HSE06 on r2SCAN+rVV10 geometries gives layered hexagonal (held flat) AlN with Mg on 8.33% of the cation sites and Si on 8.33% of the cation sites (clamped to the wurtzite phase's (0001) plane at -2% biaxial strain, one quasi-random Al40Mg4Si4N48 cell) (remark: not checked against measurements) a highest filled level relative to the wurtzite film's (aligned at the anions) of 1.19 eV and a lowest empty level relative to the wurtzite film's (aligned at the anions) of 0.66 eV. HSE06 on r2SCAN+rVV10 geometries gives layered hexagonal GaN alloyed with Mg and Si (8.33% and 8.33% of the cation sublattice, respectively), flat layers imposed (clamped to the wurtzite phase's (0001) plane at 0% biaxial strain, one quasi-random Ga40Mg4Si4N48 cell) (remark: not checked against measurements) a highest filled level relative to the wurtzite film's (aligned at the anions) of 0.26 eV and a lowest empty level relative to the wurtzite film's (aligned at the anions) of 0.19 eV. HSE06 on r2SCAN+rVV10 geometries gives layered hexagonal GaN alloyed with Mg and Hf (8.33% and 8.33% of the cation sublattice, respectively), flat layers imposed (clamped to the wurtzite phase's (0001) plane at +2% biaxial strain, one quasi-random Ga40Mg4Hf4N48 cell) (remark: not checked against measurements) a highest filled level relative to the wurtzite film's (aligned at the anions) of 0.50 eV and a lowest empty level relative to the wurtzite film's (aligned at the anions) of 0.29 eV.